Calculated properties

Q: What does PBEsol give for GaAl₂N₃ (gallium aluminum nitride) (#119) (under biaxial strain of -1% in the (001) plane)?
A: The lowest zone-center optical phonon frequency (negative if imaginary) is 208.0 cm-1, the average κ_L at 300 K is 127.0 W/(m K), the phonon thermal conductivity perpendicular to the c-axis at 300 K is 151.7 W/(m K) and the lattice thermal conductivity (κ_xx + κ_yy + κ_zz)/3 at 300 K with one isotope per element is 133.2 W/(m K).